Computed values

Compound; System; Functional; Remark; Result
short-circuited V(111)/Pca2_1-Hf0.5Zr0.5O2(001)/V(111) heterostructure; 8 cation layers thick, ordered alloy, bcc V strained to match the film, abrupt interfaces, single domain, polarization referenced to cubic fluorite; r²SCAN+rVV10; "the same calculation in HSE06 missed its lab check; an electrode reconstructed"; "Schottky barrier for electrons ΦBn (P away from the contact) 1.05 eV; φBn at the interface where P points from the film into the electrode 1.26 eV; hole injection barrier at the electrode from which the polarization points away 3.55 eV; p-type SBH (polarization into the interface) 3.34 eV"
RuAl/Hf0.5Zr0.5O2/RuAl capacitor (polar Pca2_1 (001) film, (110) electrodes, short-circuited); 8 cation layers, ordered alloy, CsCl-structure RuAl lattice-matched to the film, abrupt monodomain, P measured from cubic fluorite, top interface with an extra 1/2 N per outermost cation, polarization directed away from the top interface; r²SCAN+rVV10; the same calculation in HSE06 missed its lab check; "Schottky barrier for electrons ΦBn (P away from the contact) 1.76 eV; φBn at the interface where P points from the film into the electrode 1.68 eV; hole injection barrier at the electrode from which the polarization points away 2.86 eV; p-type SBH (polarization into the interface) 2.93 eV"
a shorted capacitor of polar (Pca21) Hf0.5Zr0.5O2 (001) between Mo(110) electrodes; 8 cation planes thick, ordered alloy, bcc Mo strained to fit the film, abrupt single-domain model, polarization counted from cubic fluorite, with V in place of all the outermost cations and 1/2 O added for each outermost cation at its top interface, polarized toward the top interface; PBEsol on r²SCAN+rVV10 geometries; "the same calculation in HSE06 missed its lab check; sensitive to spin"; "Schottky barrier for electrons ΦBn (P away from the contact) 1.42 eV; φBn at the interface where P points from the film into the electrode 1.99 eV; hole injection barrier at the electrode from which the polarization points away 2.64 eV; p-type SBH (polarization into the interface) 2.06 eV"
short-circuited Cu(110)/Pca2_1-Hf0.5Zr0.5O2(001)/Cu(110) heterostructure; 8 cation planes in the ordered alloy film, lattice mismatch taken up by straining the fcc copper, sharp-interface monodomain model, polarization relative to the cubic fluorite parent; PBEsol with a finer k-mesh on r²SCAN+rVV10 geometries; the same calculation in HSE06 missed its lab check; φBn at the interface where P points from the film into the electrode 1.99 eV
a shorted capacitor of polar (Pca21) Hf0.5Zr0.5O2 (111) between Ir(111) electrodes; 6 cation planes thick, ordered alloy, fcc Ir strained to fit the film, abrupt single-domain model, polarization counted from cubic fluorite, with 1/2 H added for each outermost cation at its top interface, polarized toward the top interface; RPBE on r²SCAN+rVV10 geometries; the same calculation in HSE06 missed its lab check; "Schottky barrier for electrons ΦBn (P away from the contact) 1.87 eV; φBn at the interface where P points from the film into the electrode 1.80 eV; hole injection barrier at the electrode from which the polarization points away 2.27 eV; p-type SBH (polarization into the interface) 2.34 eV"
short-circuited W(110)/Pca2_1-ZrO2(001)/W(110) heterostructure; 8 cation planes thick, bcc W strained to fit the film, abrupt single-domain model, polarization counted from cubic fluorite, with 1/2 O removed and 1/2 N added for each outermost cation at its top interface, polarized away from the top interface; TASK on r²SCAN+rVV10 geometries; the same calculation in HSE06 missed its lab check; "Schottky barrier for electrons ΦBn (P away from the contact) 1.77 eV; φBn at the interface where P points from the film into the electrode 2.24 eV; hole injection barrier at the electrode from which the polarization points away 3.35 eV; p-type SBH (polarization into the interface) 2.88 eV"
(0001)-oriented wurtzite Al0.86B0.14N between short-circuited (110)-oriented MoSi2 electrodes; 8 cation planes thick, ordered alloy with zigzag chains of the rarer cation, tetragonal MoSi2 strained to fit the film, abrupt single-domain model; r²SCAN+rVV10; "the same calculation in HSE06 missed its lab check; an electrode reconstructed"; "Schottky barrier for electrons ΦBn (P away from the contact) 2.90 eV; φBn at the interface where P points from the film into the electrode 2.52 eV; hole injection barrier at the electrode from which the polarization points away 2.19 eV; p-type SBH (polarization into the interface) 2.56 eV"
short-circuited Ru(0001)/Pca2_1-HfO2(111)/Ru(0001) heterostructure; 6 cation planes thick, hcp Ru strained to fit the film, abrupt single-domain model, polarization counted from cubic fluorite, with 1/2 O removed and 1/2 F added for each outermost cation at its top interface, polarized toward the top interface; PBEsol on r²SCAN+rVV10 geometries; the same calculation in HSE06 missed its lab check; "Schottky barrier for electrons ΦBn (P away from the contact) 1.80 eV; φBn at the interface where P points from the film into the electrode 1.91 eV; hole injection barrier at the electrode from which the polarization points away 2.54 eV; p-type SBH (polarization into the interface) 2.43 eV"
short-circuited Pt(111)/Hf0.5Zr0.5O2(111)/Pt(111) capacitor with the film in the ferroelectric Pca2_1 phase; 6 cation planes thick, ordered alloy, fcc Pt strained to fit the film, abrupt single-domain model, polarization counted from cubic fluorite, with Al in place of all the outermost cations and 1/2 O removed for each outermost cation at its top interface, polarized away from the top interface; HSE06 band edges on the r²SCAN+rVV10 line-up; "this method missed its lab check; an electrode reconstructed"; "Schottky barrier for electrons ΦBn (P away from the contact) 2.83 eV; φBn at the interface where P points from the film into the electrode 2.75 eV; hole injection barrier at the electrode from which the polarization points away 2.87 eV; p-type SBH (polarization into the interface) 2.95 eV"
short-circuited CoSi2(001)/Hf0.5Zr0.5O2(001)/CoSi2(001) capacitor with a ferroelectric Pca2_1 film and Si-terminated electrodes; 8 cation planes thick, ordered alloy, fluorite-type CoSi2 strained to fit the film, abrupt single-domain model, polarization counted from cubic fluorite, with 1 O added for each outermost cation at its top interface, polarized away from the top interface; r²SCAN+rVV10; "the same calculation in HSE06 missed its lab check; the electrode is strained by up to 5.1%"; "Schottky barrier for electrons ΦBn (P away from the contact) 1.41 eV; φBn at the interface where P points from the film into the electrode 1.49 eV; hole injection barrier at the electrode from which the polarization points away 3.17 eV; p-type SBH (polarization into the interface) 3.09 eV"
ferroelectric t-BaTiO3(001) (P4mm) between (001)-oriented iron plates with no voltage across them; 16 cation planes thick, ending in TiO2 below and BaO above, bcc Fe strained to fit the film, abrupt single-domain model, polarized away from the top interface, reached by spontaneous reversal from the opposite polarity; LDA on r²SCAN+rVV10 geometries; "the same calculation in HSE06 missed its lab check; carriers spilled into the film in r2SCAN+rVV10, so barriers and fields reflect a pinned band edge, not the interface"; "Schottky barrier for electrons ΦBn (P away from the contact) -0.13 eV; φBn at the interface where P points from the film into the electrode -0.18 eV; hole injection barrier at the electrode from which the polarization points away 1.91 eV; p-type SBH (polarization into the interface) 1.95 eV"
zero-bias junction of FE Hf0.5Zr0.5O2(001) (Pca2_1) with Ti-terminated TiN(111) on both sides; 8 cation planes thick, ordered alloy, rock-salt TiN strained to fit the film, abrupt single-domain model, polarization counted from cubic fluorite, with Ti in place of all the outermost cations at its top interface, polarized away from the top interface; RPBE on r²SCAN+rVV10 geometries; "the same calculation in HSE06 missed its lab check; the film became distorted at an interface"; φBn at the interface where P points from the film into the electrode 0.36 eV
zero-bias junction of FE Hf0.5Zr0.5O2(001) (Pca2_1) with Ta-terminated TaN(111) on both sides; 8 cation planes thick, ordered alloy, rock-salt TaN strained to fit the film, abrupt single-domain model, polarization counted from cubic fluorite, with 1/2 O removed and 1/2 F added for each outermost cation at its top interface, polarized toward the top interface; PBEsol with a finer k-mesh on r²SCAN+rVV10 geometries; "the same calculation in HSE06 missed its lab check; an electrode reconstructed"; "Schottky barrier for electrons ΦBn (P away from the contact) 0.68 eV; φBn at the interface where P points from the film into the electrode 1.32 eV; hole injection barrier at the electrode from which the polarization points away 3.37 eV; p-type SBH (polarization into the interface) 2.73 eV"
(0001)-oriented wurtzite Al0.86Sc0.14N between short-circuited (110)-oriented MoSi2 electrodes; 8 cation planes thick, ordered alloy with zigzag chains of the rarer cation, tetragonal MoSi2 strained to fit the film, abrupt single-domain model; LDA on r²SCAN+rVV10 geometries; "the same calculation in HSE06 missed its lab check; the electrode is strained by up to 7.5%; an electrode reconstructed"; "Schottky barrier for electrons ΦBn (P away from the contact) 1.45 eV; φBn at the interface where P points from the film into the electrode 1.67 eV; hole injection barrier at the electrode from which the polarization points away 1.98 eV; p-type SBH (polarization into the interface) 1.75 eV"
shorted capacitor of tetragonal (P4mm) BaTiO3 (001) on SrO-ended SrRuO3(001) and under TiN(001); 17 cation planes thick, ending in TiO2, cubic perovskite SrRuO3 and rock-salt TiN strained to fit the film, abrupt single-domain model, polarized away from the top interface; spin-polarized r²SCAN+rVV10 on geometries relaxed without spin; "the same calculation in HSE06 missed its lab check; the top electrode is strained by up to 6.1%; sensitive to the k-mesh; sensitive to spin; a band edge is near the Fermi level in r2SCAN+rVV10, so carriers may spill into the film; electrons in the film probably pin an interface's barrier"; "Schottky barrier for electrons ΦBn (P away from the contact) 0.07 eV; φBn at the interface where P points from the film into the electrode -0.04 eV; hole injection barrier at the electrode from which the polarization points away 2.16 eV; p-type SBH (polarization into the interface) 2.27 eV"
a shorted capacitor of wurtzite Ga0.67Sc0.33N (0001) between Hf(0001) electrodes; 8 cation planes thick, ordered alloy with zigzag chains of the rarer cation, hcp Hf strained to fit the film, single domain; r²SCAN+rVV10; "the same calculation in HSE06 missed its lab check; an interface reacted; rough, as the potential in the film isn't linear"; "Schottky barrier for electrons ΦBn (P away from the contact) 0.83 eV; φBn at the interface where P points from the film into the electrode 1.28 eV; hole injection barrier at the electrode from which the polarization points away 2.59 eV; p-type SBH (polarization into the interface) 2.14 eV"
short-circuited Rh(111)/Hf0.5Zr0.5O2(111)/Rh(111) capacitor with the film in the ferroelectric Pca2_1 phase; 6 cation planes thick, ordered alloy, fcc Rh strained to fit the film, abrupt single-domain model, polarization counted from cubic fluorite, with 1/2 O removed and 1/2 F added for each outermost cation at its top interface, polarized away from the top interface; RPBE on r²SCAN+rVV10 geometries; the same calculation in HSE06 missed its lab check; "Schottky barrier for electrons ΦBn (P away from the contact) 1.56 eV; φBn at the interface where P points from the film into the electrode 1.95 eV; hole injection barrier at the electrode from which the polarization points away 2.55 eV; p-type SBH (polarization into the interface) 2.16 eV"
a shorted capacitor of polar (Pca21) Hf0.5Zr0.5O2 (111) between Ru(0001) electrodes; 6 cation planes thick, ordered alloy, hcp Ru strained to fit the film, abrupt single-domain model, polarization counted from cubic fluorite, with Mg in place of all the outermost cations and 1 O removed for each outermost cation at its top interface, polarized away from the top interface; TASK on r²SCAN+rVV10 geometries; the same calculation in HSE06 missed its lab check; "Schottky barrier for electrons ΦBn (P away from the contact) 3.32 eV; φBn at the interface where P points from the film into the electrode 2.33 eV; hole injection barrier at the electrode from which the polarization points away 1.98 eV; p-type SBH (polarization into the interface) 2.97 eV"
short-circuited Re(0001)/Pca2_1-ZrO2(111)/Re(0001) heterostructure; 6 cation layers thick, hcp Re strained to match the film, abrupt interfaces, single domain, polarization relative to cubic fluorite; PBEsol on r²SCAN+rVV10 geometries; the same calculation in HSE06 missed its lab check; "Schottky barrier for electrons ΦBn (P away from the contact) 1.17 eV; φBn at the interface where P points from the film into the electrode 0.99 eV; hole injection barrier at the electrode from which the polarization points away 2.65 eV; p-type SBH (polarization into the interface) 2.83 eV"
short-circuited Rh(111)/wurtzite Al0.86Sc0.14N(0001)/Rh(111) capacitor; single-domain film of 8 cation layers, minority cations ordered in zigzag chains, sharp interfaces, fcc Rh electrodes strained to the film lattice; r²SCAN+rVV10; the same calculation in HSE06 missed its lab check; "Schottky barrier for electrons ΦBn (P away from the contact) 2.25 eV; φBn at the interface where P points from the film into the electrode 2.33 eV; hole injection barrier at the electrode from which the polarization points away 1.64 eV; p-type SBH (polarization into the interface) 1.55 eV"
(001)-oriented tetragonal P4mm BaTiO3 sandwiched between SrO-terminated SrRuO3(001) (bottom) and Pd(001) (top), with the electrodes shorted; 17-cation-plane film with TiO2 terminations, cubic-perovskite SrRuO3 and fcc Pd matched to the film in-plane lattice, sharp interfaces, single domain, P pointing toward the bottom interface after spontaneously switching from the opposite state; PBEsol on r²SCAN+rVV10 geometries; "the same calculation in HSE06 missed its lab check; sensitive to spin; a band edge is near the Fermi level in r2SCAN+rVV10, so carriers may spill into the film"; "Schottky barrier for electrons ΦBn (P away from the contact) 0.37 eV; φBn at the interface where P points from the film into the electrode 0.03 eV; hole injection barrier at the electrode from which the polarization points away 1.45 eV; p-type SBH (polarization into the interface) 1.79 eV"